| Compound | System | Functional | Remark | E_V-referenced ε(0/-2) of bixbyite In2O3 [eV] |
|---|---|---|---|---|
| near-interface oxygen interstitial in a-Al2O3/bixbyite-In2O3(001) | 7.5 Å into the bixbyite In2O3 from interface 1, bonded to 1 In + 2 O at charge +2, bonded to 4 In at charge -2 | TASK | one site in one model; the defect moves or rebonds away from this site; its depth differs with its charge; the same calculation in HSE06 missed its lab check | 1.66 |